Calculated properties

1. amorphous SiO2 with 4.1 OH/nm², reaction Mo(cht)(CO)3 → Mo(cht)(CO)2* + CO (Mo(cht)(CO)3 = tricarbonyl(cycloheptatriene)molybdenum), 1.45 nm² slab cell, gas phase at 10 Pa: transition-state theory on HSE06-D3(BJ)//r2SCAN+rVV10 (remark: r2SCAN+rVV10 missed its lab check on sticking probabilities; one patch of a glass that a learned potential made; the slab has a lower form) Arrhenius activation energy of the reaction from the adsorbed state at 250 °C 1.81 eV, log10 k_fwd (k_fwd in s⁻¹, adsorbed reactant) at 250 °C -3.4, log10(k_rev/s⁻¹) at 250 °C 9.9, log10 of the reaction probability at 250 °C -11.4